Simulation summary

compound, symmetry, system, functional, result
Cd₈SSe₇, No. 156, "neutral Cd vacancy defect (site 6 of 8), 48 atoms per supercell, pure elements as reference", r2SCAN, formation energy E_f 3.92 eV
yttrium germanide Y₂Ge₅, No. 59, "(100) slab, 9.7 Å thick film", vdW-DF3-opt1, work function φ 4.12 eV
WMo4Si3, I4/mcm, "(101) surface, 6.6 Å film", r2SCAN+SOC, work function φ 4.40 eV
Zr-Fe-Co compound ZrFeCo₄, No. 216, "Pt replacing Fe, 1/4 substitution", PBEsol, ΔE_sub -1.09 eV
Nb4AlC2As, P-6m2, "(11-20) surface, 6.4 Å film", r2SCAN+D3(BJ), γ_surf 2.81 J m-2
HfSn3O8, P2, "N substituting for O (site 4 of 4), 1 in 16", TASK, net magnetic moment of the simulation cell (spin only) 0.998 μ_B; max. atomic spin moment ms 0.680 μ_B
Fe3Ni5, Cmmm, "Zn substituting for Ni (site 2 of 3), 1 in 20", EV93, electronic DOS in a window of about ±0.4 eV centered on the Fermi energy 0.781 states/eV per atom; spin polarisation near the Fermi level -58.97 %; net magnetic moment of the simulation cell (spin only) 44.51 μ_B; max. atomic spin moment ms 2.792 μ_B
SnGe₄Si₇, No. 8, "Al replacing Ge (site 3 of 4), 1/12 substitution", PET-OMat-S (machine-learned potential), ΔE_sub 0.40 eV
magnesium actinium rhenium oxide MgAcReO₆, No. 149, -, r2SCAN, directionally averaged hole effective mass (harmonic mean) 2.082 m0
Rb2ScInCl6, R-3, -, WC, theoretical maximum bandgap in the neighbourhood of the Fermi energy 2.973 eV; theoretical occupied-unoccupied gap 2.973 eV
Ta-Nb-Ru compound Ta₅Nb₄Ru, No. 123, -, r2SCAN, unit-cell edge length a 3.252 Å; c lattice constant 16.54 Å; density 13.07 g/cm³; mean nearest-neighbour distance 2.821 Å; shortest interatomic contact 2.783 Å
titanium hafnium tantalum selenide TiHf₂TaSe₈, No. 12, "P replacing Se (next to 1 Hf and 2 Ta), 1/24 substitution", rVV10, ΔE_sub 0.77 eV
tin molybdenum selenide SnMoSe₄, -, "Cl replacing Se (next to 2 Mo and 1 Sn) in a sheet, 1/24 substitution", PBEsol, work function φ 5.26 eV
perovskite CaRuO₃, -, "(001) slab, 10.6 Å thick film", HSEsol, magnetization M 0.40 μB/atom
Pd-Cu compound PdCu₃, -, "thin film exposing the (100) face, approximately 7 Å thick", LDA, work function φ 5.08 eV
Sc-Zr-Cu compound ScZr₃Cu₄, No. 123, -, PBEsol, ΔHf -0.15 eV/atom
strontium platinum palladium phosphide Sr₄PtPd₅P₆, No. 71, "neutral interstitial Sr, supercell of 32 atoms", TM, electronic DOS in a window of about ±0.4 eV centered on the Fermi energy 0.349 states/eV per atom
HgZn7S7Te, Pm, -, HISS, theoretical maximum bandgap in the neighbourhood of the Fermi energy 1.838 eV; theoretical occupied-unoccupied gap 1.838 eV
copper aluminum telluride CuAlTe₂, No. 122, "Ti replacing Cu, 1/8 substitution", LDA, net magnetic moment of the simulation cell (spin only) 2.926 μ_B; max. atomic spin moment ms 2.099 μ_B
Al₂BP₃, -, "thin film exposing the (100) face, thickness t ≈ 7 Å (ordered-cell indices)", HSE06, theoretical Eg (direct) 1.601 eV
TiTcPtAl, F-43m, "neutral Ti-on-Pt antisite, 32-atom cell", HSE06, theoretical maximum bandgap in the neighbourhood of the Fermi energy 0.478 eV; theoretical occupied-unoccupied gap 0.478 eV
hafnium titanium selenide HfTi₂Se₆, No. 162, "two-dimensional structure, 1 monolayer", r2SCAN+rVV10, ΔHf -1.30 eV/atom
PbSn4SeTe4, I4/mmm, -, r2SCAN, volume 31.8 Å³/atom
Pt-Sn-Bi compound Pt₂SnBi, -, "thin film exposing the (001) face, film thickness ca. 15 Å, Miller–Bravais indices {10-10} in the hexagonal parent, P substitution at the outermost Bi positions", N12, theoretical energy gap 0.00 eV